Relaxed structures from a DFT study of Zn on Ga's site next to a vacancy of P in GaP (F-43m)

They can include metastable forms and reference structures, such as a clean host or a free molecule. Learned potentials proposed many of the starting structures, and made any amorphous part.

A periodic cell (Ga127P127Zn, charge +2), relaxed in HSE06:
255
Lattice="-10.9302 10.9302 10.9302 10.9302 -10.9302 10.9302 10.9302 10.9302 -10.9302" pbc="T T T"
Zn 10.657 10.658 -10.658
Ga 10.948 8.187 -8.187
Ga 8.187 10.948 -8.187
P 6.831 6.831 -6.831
P 12.3 6.82 -6.82
P 9.565 9.565 -6.84
P 6.82 12.3 -6.82
Ga 5.467 5.467 -5.467
Ga 10.929 5.459 -5.459
Ga 16.385 5.471 -5.471
Ga 8.2 8.2 -5.47
Ga 13.66 8.194 -5.459
Ga 5.459 10.93 -5.459
Ga 10.919 10.92 -5.456
Ga 8.193 13.66 -5.459
Ga 5.471 16.385 -5.471
P 6.833 4.101 -4.1
P 12.296 4.096 -4.096
P 17.752 4.1 -4.1
P 4.1 6.833 -4.1
P 9.563 6.833 -4.102
P 15.028 6.831 -4.096
P 6.832 9.564 -4.102
P 12.295 9.561 -4.097
P 4.096 12.296 -4.096
P 9.561 12.295 -4.097
P 4.1 17.752 -4.1
Ga 5.515 2.72 -2.72
Ga 10.936 2.73 -2.73
Ga 16.38 2.733 -2.733
Ga 2.72 5.515 -2.72
Ga 8.208 5.467 -2.733
Ga 13.659 5.464 -2.732
Ga 5.466 8.208 -2.733
Ga 10.929 8.195 -2.732
Ga 2.73 10.937 -2.73
Ga 8.195 10.929 -2.732
Ga 5.464 13.659 -2.733
Ga 2.733 16.38 -2.733
P 6.864 1.366 -1.366
P 12.298 1.365 -1.365
P 17.742 1.365 -1.365
P 4.121 4.121 -1.394
P 9.571 4.102 -1.367
P 15.024 4.1 -1.366
P 6.842 6.842 -1.374
P 12.296 6.832 -1.368
P 1.365 6.865 -1.366
P 4.102 9.571 -1.367
P 9.564 9.565 -1.369
P 1.365 12.298 -1.365
P 6.831 12.296 -1.368
P 4.099 15.024 -1.366
P 1.365 17.742 -1.365
Ga 5.512 0.011 -0.011
Ga 10.936 0 0
Ga 16.386 -0.01 0.011
Ga 8.222 2.743 0.009
Ga 13.663 2.729 0.001
Ga 19.083 2.71 0.026
Ga 0.011 5.512 -0.011
Ga 5.504 5.504 0.02
Ga 10.936 5.468 0.001
Ga 16.381 5.467 0.001
Ga 2.742 8.222 0.009
Ga 8.206 8.206 0.004
Ga 13.661 8.197 -0.006
Ga 0 10.936 0
Ga 5.468 10.937 0.001
Ga 2.729 13.663 0.001
Ga 8.197 13.661 -0.006
Ga -0.011 16.386 0.011
Ga 5.466 16.382 0.001
Ga 2.71 19.083 0.026
Ga 3.036 3.037 0.325
P 1.408 -1.382 1.382
P 6.832 -1.369 1.369
P 12.299 -1.366 1.366
P 17.77 -1.365 1.365
P 4.125 1.327 1.404
P -1.382 1.408 1.382
P 9.57 1.364 1.368
P 15.027 1.365 1.369
P 1.327 4.126 1.404
P 6.84 4.101 1.37
P 12.296 4.096 1.364
P 17.746 4.11 1.369
P -1.37 6.832 1.37
P 4.1 6.84 1.37
P 9.565 6.832 1.365
P 15.023 6.835 1.365
P 1.364 9.57 1.368
P 6.832 9.565 1.365
P 12.294 9.562 1.36
P -1.366 12.299 1.366
P 4.096 12.296 1.364
P 9.562 12.294 1.36
P 1.365 15.027 1.369
P 6.834 15.023 1.365
P 4.109 17.747 1.369
P -1.365 17.77 1.365
Ga 5.459 -2.735 2.735
Ga 10.926 -2.724 2.724
Ga 16.4 -2.73 2.731
Ga 8.204 0.001 2.731
Ga 13.662 -0.001 2.735
Ga 10.936 2.731 2.733
Ga 16.389 2.73 2.737
Ga -2.735 5.459 2.735
Ga 8.207 5.473 2.741
Ga 13.666 5.456 2.725
Ga 0.001 8.204 2.731
Ga 5.472 8.208 2.741
Ga 10.931 8.199 2.726
Ga -2.725 10.927 2.724
Ga 2.731 10.936 2.733
Ga 8.199 10.932 2.726
Ga -0.001 13.663 2.735
Ga 5.456 13.667 2.725
Ga -2.731 16.4 2.731
Ga 2.729 16.39 2.737
Ga 2.71 -0.026 2.778
Ga -0.026 2.71 2.778
Ga 5.503 2.748 2.774
Ga 2.748 5.504 2.774
P 6.83 -4.098 4.098
P 12.304 -4.088 4.088
P 4.109 -1.369 4.114
P 9.565 -1.365 4.098
P 15.032 -1.367 4.098
P 1.365 1.365 4.118
P 6.843 1.357 4.113
P 12.298 1.366 4.099
P -1.37 4.11 4.114
P 4.1 4.1 4.108
P 9.565 4.093 4.096
P 15.026 4.098 4.1
P -4.098 6.83 4.098
P 1.356 6.844 4.113
P 6.832 6.833 4.1
P 12.287 6.817 4.087
P -1.365 9.565 4.098
P 4.093 9.565 4.096
P 9.561 9.561 4.098
P -4.088 12.305 4.088
P 1.366 12.298 4.099
P 6.817 12.287 4.087
P -1.367 15.032 4.098
P 4.098 15.026 4.1
Ga 10.91 -5.426 5.426
Ga 13.678 8.157 5.427
Ga -5.426 10.911 5.426
Ga 8.156 13.678 5.427
Ga 8.189 -2.723 5.458
Ga 13.663 -2.722 5.464
Ga 5.466 -0.001 5.479
Ga 10.929 0.006 5.462
Ga 2.733 2.733 5.48
Ga 8.205 2.736 5.474
Ga 13.663 2.729 5.466
Ga -0.001 5.466 5.479
Ga 5.471 5.471 5.475
Ga 10.929 5.451 5.464
Ga -2.723 8.19 5.458
Ga 2.736 8.205 5.474
Ga 8.195 8.195 5.471
Ga 0.006 10.93 5.463
Ga 5.451 10.929 5.464
Ga -2.723 13.664 5.464
Ga 2.729 13.663 5.466
P 12.324 -6.809 6.809
P 9.56 -4.09 6.83
P 6.834 -1.365 6.837
P 12.298 -1.359 6.828
P 4.099 1.366 6.837
P 9.566 1.366 6.834
P -4.1 4.098 6.835
P 1.366 4.1 6.837
P 6.83 4.096 6.833
P 12.296 4.094 6.831
P -1.365 6.835 6.837
P 4.095 6.83 6.833
P 9.561 6.816 6.821
P 12.257 9.526 6.805
P -4.091 9.56 6.83
P 1.366 9.567 6.834
P 6.816 9.561 6.821
P -6.81 12.324 6.809
P -1.36 12.298 6.828
P 4.093 12.296 6.831
P 9.526 12.257 6.805
Ga 10.605 -7.893 7.894
Ga -7.894 10.606 7.894
Ga 8.156 -5.427 8.182
Ga 5.456 -2.725 8.194
Ga 10.921 -2.708 8.188
Ga 2.729 -0.001 8.198
Ga 8.197 0.006 8.199
Ga -0.001 2.729 8.198
Ga 5.464 2.733 8.201
Ga 10.929 2.733 8.201
Ga -2.725 5.456 8.194
Ga 2.732 5.464 8.201
Ga 8.193 5.459 8.201
Ga -5.427 8.156 8.182
Ga 0.006 8.197 8.199
Ga 5.459 8.194 8.201
Ga 10.904 8.153 8.22
Ga -2.708 10.921 8.188
Ga 2.732 10.929 8.201
Ga 8.152 10.905 8.22
P 9.548 9.548 9.522
P 9.526 -6.804 9.603
P 6.817 -4.086 9.574
P 4.096 -1.364 9.564
P 9.562 -1.36 9.566
P 1.365 1.365 9.563
P 6.831 1.368 9.564
P -1.364 4.096 9.564
P 4.096 4.096 9.564
P 9.561 4.097 9.565
P -4.087 6.817 9.574
P 1.368 6.832 9.564
P 6.82 6.82 9.561
P -6.805 9.526 9.604
P -1.36 9.562 9.566
P 4.096 9.561 9.565
Ga 8.199 -2.726 10.929
Ga 0 0 10.924
Ga 5.468 -0.001 10.924
Ga 2.73 2.73 10.924
Ga 8.195 2.732 10.931
Ga -0.001 5.468 10.924
Ga 5.459 5.459 10.931
Ga -2.726 8.199 10.929
Ga 2.732 8.195 10.931
Ga 8.187 8.187 10.912
P 6.832 -1.365 12.295
P 4.102 1.368 12.29
P 1.367 4.102 12.29
P 6.832 4.102 12.297
P -1.366 6.832 12.295
P 4.102 6.833 12.297
Ga 2.742 -0.009 13.638
Ga -0.009 2.743 13.638
Ga 5.472 -2.741 13.653
Ga 5.466 2.733 13.653
Ga -2.741 5.473 13.653
Ga 2.733 5.467 13.653
P 4.1 -1.37 15.021
P 1.365 1.366 14.996
P -1.37 4.1 15.021
P 4.1 4.101 15.027
Ga 0.011 0.011 16.349
Ga 2.72 2.72 16.345

A periodic cell (Ga127P127Zn), relaxed in r2SCAN:
255
Lattice="-10.9039 10.9039 10.9039 10.9039 -10.9039 10.9039 10.9039 10.9039 -10.9039" pbc="T T T"
Zn 10.714 10.714 -10.714
Ga 10.922 8.18 -8.18
Ga 8.18 10.922 -8.18
P 6.819 6.82 -6.819
P 12.271 6.81 -6.809
P 9.544 9.544 -6.823
P 6.809 12.271 -6.809
Ga 5.458 5.458 -5.458
Ga 8.183 8.184 -5.458
Ga 10.906 5.45 -5.45
Ga 5.45 10.906 -5.45
P 6.824 4.097 -4.096
P 12.268 4.087 -4.087
P 4.096 6.824 -4.096
P 9.543 6.818 -4.091
P 6.818 9.543 -4.091
P 4.087 12.269 -4.087
Ga 5.466 2.738 -2.737
Ga 10.906 2.724 -2.724
Ga 16.358 2.72 -2.72
Ga 2.738 5.466 -2.736
Ga 8.183 5.456 -2.727
Ga 13.632 5.452 -2.725
Ga 5.455 8.183 -2.727
Ga 10.906 8.179 -2.727
Ga 2.724 10.906 -2.724
Ga 8.179 10.906 -2.727
Ga 5.452 13.632 -2.725
Ga 2.72 16.358 -2.72
P 6.811 1.365 -1.364
P 12.269 1.361 -1.361
P 17.722 1.361 -1.361
P 4.075 4.074 -1.385
P 9.543 4.09 -1.363
P 14.994 4.09 -1.362
P 1.364 6.812 -1.364
P 6.807 6.807 -1.364
P 12.268 6.816 -1.363
P 4.09 9.543 -1.363
P 9.537 9.538 -1.364
P 1.361 12.27 -1.361
P 6.816 12.268 -1.363
P 4.09 14.994 -1.362
P 1.361 17.723 -1.361
Ga 2.646 2.643 -0.16
Ga 5.444 0 0
Ga 10.905 -0.002 0.002
Ga 16.359 -0.001 0.001
Ga 8.179 2.724 -0.004
Ga 13.631 2.73 0.004
Ga 19.082 2.72 0.011
Ga 0.001 5.444 0
Ga 5.439 5.439 0
Ga 10.905 5.454 0.002
Ga 2.723 8.179 -0.004
Ga 8.174 8.174 0
Ga -0.002 10.906 0.002
Ga 5.453 10.906 0.002
Ga 10.902 10.902 -0.002
Ga 2.729 13.632 0.004
Ga -0.001 16.36 0.001
Ga 2.72 19.083 0.011
P 4.03 1.358 1.306
P 1.358 4.028 1.304
P 1.388 -1.368 1.368
P 6.81 -1.361 1.361
P 12.268 -1.366 1.366
P 17.726 -1.36 1.36
P -1.368 1.388 1.368
P 9.541 1.363 1.362
P 14.994 1.365 1.364
P 6.809 4.083 1.356
P 12.269 4.098 1.371
P -1.361 6.81 1.361
P 4.083 6.809 1.356
P 9.54 6.815 1.365
P 1.362 9.541 1.362
P 6.815 9.54 1.365
P -1.366 12.268 1.366
P 4.097 12.269 1.37
P 1.365 14.995 1.363
P -1.36 17.727 1.36
Ga 5.452 -2.727 2.727
Ga 10.903 -2.73 2.73
Ga 16.362 -2.72 2.721
Ga 2.72 -0.01 2.724
Ga 8.174 0 2.723
Ga 13.631 0.002 2.725
Ga -0.01 2.721 2.724
Ga 5.416 2.724 2.689
Ga 10.904 2.726 2.724
Ga 16.357 2.731 2.726
Ga 2.724 5.415 2.688
Ga 8.173 5.449 2.723
Ga -2.727 5.452 2.727
Ga 13.629 5.467 2.739
Ga 0 8.174 2.723
Ga 5.449 8.173 2.723
Ga 10.904 8.181 2.73
Ga -2.73 10.904 2.73
Ga 2.726 10.905 2.724
Ga 8.181 10.904 2.73
Ga 0.002 13.632 2.725
Ga 5.467 13.63 2.739
Ga -2.721 16.362 2.721
Ga 2.731 16.357 2.726
P 6.818 -4.091 4.091
P 12.268 -4.097 4.097
P 4.096 -1.36 4.091
P 9.539 -1.364 4.089
P 14.995 -1.361 4.086
P 1.361 1.361 4.085
P 6.793 1.364 4.066
P 12.267 1.364 4.088
P -1.36 4.096 4.09
P 4.08 4.08 4.078
P 9.539 4.088 4.083
P 14.992 4.095 4.092
P -4.091 6.819 4.091
P 1.363 6.792 4.065
P 6.813 6.813 4.085
P 12.267 6.838 4.112
P -1.364 9.539 4.089
P 4.087 9.539 4.083
P 9.543 9.543 4.094
P -4.097 12.269 4.097
P 1.364 12.267 4.088
P 6.837 12.267 4.111
P -1.361 14.995 4.086
P 4.095 14.992 4.092
Ga 13.631 -2.721 5.449
Ga -0.001 0 5.448
Ga 2.72 2.72 5.449
Ga 8.165 2.726 5.437
Ga 5.447 5.448 5.443
Ga 10.901 5.452 5.449
Ga 2.725 8.165 5.437
Ga 5.451 10.901 5.449
Ga -2.721 13.631 5.449
Ga 5.46 -5.456 5.456
Ga 10.903 -5.463 5.464
Ga 2.731 -2.726 5.45
Ga 8.181 -2.73 5.455
Ga 5.455 -0.002 5.453
Ga 10.902 0.002 5.451
Ga -2.726 2.731 5.45
Ga 13.629 2.728 5.453
Ga -5.456 5.461 5.456
Ga -0.003 5.455 5.452
Ga -2.73 8.181 5.455
Ga 8.177 8.177 5.452
Ga -5.464 10.904 5.465
Ga 0.002 10.903 5.451
Ga 2.728 13.63 5.452
P 6.825 -6.823 6.823
P 12.29 -6.827 6.828
P 4.095 -4.092 6.816
P 9.548 -4.095 6.821
P 1.365 -1.363 6.813
P 6.82 -1.365 6.816
P 12.267 -1.361 6.814
P -1.363 1.365 6.813
P 4.09 1.362 6.813
P 9.533 1.365 6.807
P -4.092 4.095 6.816
P 1.362 4.09 6.813
P 6.812 4.088 6.809
P 12.266 4.091 6.814
P -6.824 6.825 6.824
P -1.365 6.821 6.816
P 4.088 6.812 6.809
P 9.544 6.814 6.808
P -4.095 9.548 6.821
P 1.365 9.533 6.806
P 6.813 9.544 6.808
P -6.829 12.29 6.829
P -1.361 12.267 6.814
P 4.09 12.266 6.814
Ga 11.05 -8.247 8.249
Ga 8.213 -5.486 8.18
Ga 5.466 -2.738 8.178
Ga 10.908 -2.725 8.181
Ga 2.729 -0.003 8.176
Ga 8.18 0.001 8.178
Ga -0.004 2.73 8.176
Ga 5.451 2.726 8.176
Ga 10.9 2.728 8.174
Ga -2.739 5.467 8.178
Ga 2.725 5.452 8.176
Ga 8.178 5.454 8.173
Ga -5.487 8.215 8.18
Ga 0.001 8.18 8.178
Ga 5.453 8.178 8.173
Ga 10.893 8.18 8.184
Ga -2.725 10.908 8.181
Ga 2.727 10.9 8.174
Ga 8.178 10.893 8.184
Ga -8.254 11.06 8.259
P 9.595 -6.871 9.548
P 6.837 -4.11 9.541
P 4.097 -1.37 9.539
P 9.542 -1.362 9.542
P 1.361 1.361 9.538
P 6.815 1.363 9.54
P -1.37 4.097 9.539
P 4.087 4.087 9.539
P 9.54 4.091 9.539
P -4.111 6.838 9.541
P 1.363 6.816 9.54
P 6.809 6.81 9.537
P -1.363 9.542 9.542
P 4.09 9.541 9.539
P 9.536 9.536 9.516
P -6.872 9.597 9.547
Ga 5.451 -5.449 10.907
Ga 2.726 -2.724 10.903
Ga 8.181 -2.729 10.904
Ga 5.453 -0.001 10.902
Ga -2.724 2.726 10.903
Ga 2.724 2.724 10.901
Ga 8.178 2.728 10.902
Ga 5.45 5.45 10.902
Ga -5.449 5.451 10.906
Ga -0.001 5.453 10.902
Ga -2.729 8.181 10.904
Ga 2.727 8.179 10.902
Ga 8.18 8.18 10.886
P 6.813 -6.808 12.264
P 4.087 -4.083 12.269
P 1.362 -1.362 12.267
P 6.815 -1.364 12.268
P -1.362 1.362 12.267
P 4.09 1.363 12.265
P -4.083 4.088 12.269
P 1.363 4.09 12.265
P 6.818 4.091 12.265
P -6.808 6.813 12.264
P -1.365 6.815 12.268
P 4.091 6.818 12.265
Ga 5.449 -2.722 13.635
Ga 2.723 0.004 13.629
Ga 0.004 2.724 13.629
Ga 5.455 2.727 13.625
Ga -2.723 5.45 13.634
Ga 2.727 5.455 13.625
P 4.083 -1.355 14.999
P 1.364 1.365 14.996
P -1.356 4.083 14.999
P 4.096 4.096 14.984
Ga 2.738 2.737 16.342
Ga 2.724 -2.688 16.392
Ga 0.001 0 16.364
Ga -2.69 2.725 16.391
P 1.358 -1.304 17.779
P -1.308 1.357 17.776

A periodic cell (Ga127P127Zn), relaxed in HSE06:
255
Lattice="-10.9302 10.9302 10.9302 10.9302 -10.9302 10.9302 10.9302 10.9302 -10.9302" pbc="T T T"
P 12.295 9.56 -9.56
P 9.562 12.293 -9.564
P 9.559 9.558 -6.832
P 6.831 12.288 -6.827
Ga 8.203 8.183 -5.46
Ga 13.66 8.196 -5.471
Ga 5.47 10.921 -5.452
Ga 10.927 10.929 -5.469
P 4.109 6.821 -4.094
P 9.575 6.812 -4.093
P 6.842 9.553 -4.092
P 12.294 9.562 -4.102
P 4.102 12.292 -4.092
P 6.831 15.027 -4.098
P 4.096 17.762 -4.098
Ga 13.642 5.471 -2.758
Ga 8.276 5.383 -2.723
Ga 2.736 5.458 -2.73
Ga 5.494 8.167 -2.728
Ga 10.93 8.195 -2.735
Ga 2.738 10.92 -2.728
Ga 8.202 10.927 -2.73
Ga 5.467 13.661 -2.729
Ga 2.731 16.398 -2.729
P 1.367 1.364 -1.363
P 17.757 1.367 -1.368
P 9.695 3.957 -1.399
P 4.104 4.095 -1.365
P 15.045 4.115 -1.399
P 1.368 6.827 -1.367
P 6.877 6.783 -1.373
P 12.296 6.828 -1.368
P 4.115 9.546 -1.37
P 9.566 9.559 -1.364
P 6.835 12.294 -1.366
P 4.096 15.027 -1.367
P 1.363 17.765 -1.366
Ga 5.474 0.003 0
Ga 2.736 2.734 0.003
Ga 8.221 2.73 -0.003
Ga 19.129 2.728 -0.003
Ga 10.918 5.443 -0.035
Ga 0.001 5.46 -0.002
Ga 5.471 5.463 0
Ga 2.735 8.196 -0.002
Ga 8.2 8.184 -0.002
Ga 13.657 8.199 -0.003
Ga 5.468 10.924 -0.002
Ga 10.926 10.931 0.002
Ga 2.73 13.661 -0.003
Ga 5.462 16.393 -0.002
Ga 0 21.856 0.002
Ga 13.841 2.912 0.169
P 6.841 -1.363 1.365
P 12.323 -1.372 1.38
P 15.029 1.336 1.385
P 4.102 1.367 1.367
P 9.558 1.394 1.38
P 1.368 4.102 1.371
P 6.838 4.099 1.356
P 12.265 4.099 1.385
P 17.762 4.095 1.366
P 4.101 6.832 1.365
P 9.569 6.812 1.356
P 15.024 6.832 1.366
P 1.367 9.563 1.361
P 6.833 9.556 1.364
P 12.293 9.563 1.366
P 4.1 12.294 1.36
P 9.559 12.296 1.37
P 1.363 15.03 1.36
Ga 5.471 -2.727 2.726
Ga 10.948 -2.731 2.736
Ga 2.734 0 2.732
Ga 8.198 0.018 2.736
Ga 19.121 -0.006 2.725
Ga 0.001 2.73 2.73
Ga 5.47 2.737 2.73
Ga 16.404 2.741 2.75
Ga -2.73 5.466 2.734
Ga 2.732 5.476 2.74
Ga 8.192 5.462 2.732
Ga 13.671 5.475 2.75
Ga 0.001 8.194 2.726
Ga 5.46 8.201 2.735
Ga 10.924 8.191 2.725
Ga 2.727 10.935 2.729
Ga 8.189 10.929 2.737
Ga 0.004 13.658 2.729
Ga 5.471 13.662 2.721
Ga -2.73 16.391 2.735
Ga 2.731 16.402 2.721
Ga -0.002 19.119 2.737
Ga 13.64 -0.024 2.764
Ga 10.906 2.71 2.764
P 6.834 -4.095 4.095
P 12.3 -4.106 4.108
P 4.099 -1.368 4.097
P 9.565 -1.365 4.097
P 15.039 -1.37 4.112
P 1.366 1.366 4.098
P 6.823 1.37 4.108
P 12.294 1.364 4.119
P -1.366 4.095 4.095
P 4.1 4.105 4.1
P 9.56 4.109 4.112
P 15.025 4.096 4.108
P 1.366 6.848 4.111
P 6.827 6.834 4.099
P 12.288 6.832 4.103
P -1.377 9.554 4.079
P 4.09 9.57 4.1
P 9.557 9.559 4.098
P -4.082 12.297 4.11
P 1.365 12.296 4.099
P 6.815 12.295 4.107
P -1.361 15.021 4.1
P 4.109 15.039 4.074
P 1.364 17.746 4.106
P -4.097 17.758 4.099
Ga -0.019 10.912 5.447
Ga 2.752 13.683 5.439
Ga 8.2 -2.73 5.461
Ga 13.668 -2.741 5.472
Ga 5.459 0.001 5.468
Ga 10.922 -0.007 5.476
Ga -2.731 2.734 5.466
Ga 2.732 2.736 5.464
Ga 8.189 2.739 5.472
Ga 13.659 2.729 5.48
Ga -5.463 5.467 5.471
Ga 0 5.465 5.46
Ga 5.455 5.48 5.472
Ga 10.92 5.47 5.478
Ga -2.735 8.196 5.461
Ga 2.721 8.234 5.491
Ga 8.183 8.204 5.471
Ga 5.435 10.936 5.482
Ga 10.929 10.928 5.461
Ga -2.697 13.652 5.491
Ga 8.195 13.661 5.459
Ga -5.451 16.386 5.472
Ga 0.005 16.365 5.482
P 4.099 -4.101 6.825
P 9.562 -4.101 6.83
P 6.829 -1.367 6.83
P 12.298 -1.372 6.836
P -1.366 1.365 6.831
P 4.093 1.368 6.834
P 9.557 1.369 6.836
P 1.367 4.102 6.83
P 6.82 4.109 6.836
P 12.292 4.102 6.838
P -1.367 6.825 6.819
P 9.553 6.843 6.838
P 4.083 6.85 6.838
P -4.105 9.564 6.819
P 6.811 9.576 6.837
P -6.829 12.297 6.83
P 4.053 12.31 6.845
P 9.562 12.295 6.828
P -4.081 15.013 6.838
P 1.379 14.984 6.845
P 1.345 9.609 6.857
P -1.322 12.276 6.857
Ga 8.199 -5.47 8.194
Ga 5.46 -2.731 8.194
Ga 10.93 -2.738 8.199
Ga 2.725 0.001 8.197
Ga 8.191 0 8.199
Ga 0.001 2.736 8.197
Ga 5.458 2.737 8.2
Ga 10.919 2.738 8.202
Ga -2.731 5.468 8.195
Ga 2.723 5.475 8.203
Ga 8.166 5.494 8.203
Ga -5.463 8.2 8.195
Ga -0.013 8.2 8.188
Ga 10.927 8.202 8.2
Ga 5.382 8.277 8.207
Ga -8.195 10.932 8.197
Ga -2.731 10.918 8.188
Ga 8.195 10.931 8.195
Ga 5.471 13.643 8.173
Ga -5.456 13.654 8.203
Ga 2.459 11.209 8.261
Ga 0.279 13.39 8.261
P -1.381 9.55 9.527
P 3.957 9.695 9.531
P 9.563 -6.836 9.562
P 6.832 -4.097 9.558
P 4.094 -1.366 9.562
P 9.562 -1.368 9.562
P 1.364 1.368 9.568
P 6.826 1.369 9.564
P 12.294 1.364 9.561
P -1.363 4.102 9.563
P 4.095 4.104 9.565
P 9.546 4.115 9.56
P -4.106 6.825 9.561
P 1.362 6.844 9.564
P 6.782 6.878 9.557
P -6.828 9.568 9.563
P 9.558 9.566 9.566
P -4.087 12.293 9.564
Ga 5.481 -5.449 10.942
Ga 8.198 -2.731 10.931
Ga 5.46 0.002 10.928
Ga 10.928 -0.001 10.928
Ga -2.729 2.735 10.927
Ga 2.733 2.736 10.934
Ga 8.195 2.736 10.929
Ga 0.002 5.475 10.93
Ga 5.463 5.472 10.93
Ga 10.924 5.468 10.928
Ga -8.196 8.202 10.927
Ga -2.732 8.199 10.91
Ga 2.73 8.221 10.927
Ga 8.184 8.201 10.928
Ga 5.442 10.918 10.896
Zn -0.195 10.736 11.113
P 9.563 -4.104 12.291
P 6.826 -1.366 12.291
P 4.102 1.368 12.301
P 9.562 1.367 12.291
P -4.094 4.101 12.291
P 1.366 4.103 12.298
P 6.831 4.101 12.295
P -6.83 6.837 12.291
P -1.363 6.842 12.295
P 4.098 6.839 12.286
P 9.556 6.833 12.294
P 6.811 9.57 12.287
Ga 5.465 -2.73 13.664
Ga 2.73 0.001 13.66
Ga 8.193 0.001 13.656
Ga 0 2.735 13.662
Ga 5.475 2.733 13.671
Ga -2.727 5.472 13.657
Ga 2.737 5.471 13.66
Ga 5.462 8.193 13.662
P 6.827 -4.102 15.026
P 4.095 -1.365 15.025
P 1.365 1.367 15.028
P -1.368 4.099 15.028
P 4.105 4.1 15.03
Ga 2.733 -2.73 16.396
Ga 5.464 0 16.39
Ga 2.735 2.733 16.394
Ga -5.464 5.467 16.384
Ga 0 5.459 16.399
P 1.364 -1.365 17.761
P -4.102 4.1 17.756
P 1.367 4.094 17.764
Ga 0.001 2.726 19.127
